the reaction RhH(PF3)4* → RhH(PF3)3* + PF3* on Rh(111) precovered with 7.6 H per nm², 1.57 nm² cell / rev-vdW-DF2 / Rh-P bond length in the transition state (breaking bond): 2.66 Å / rigid-slab imaginary frequency at the first-order saddle point, given as a positive number: 54 1/cm / net Bader charge of the adsorbate at the transition state: -0.40 e / ZPE correction to the forward barrier: 0.00 eV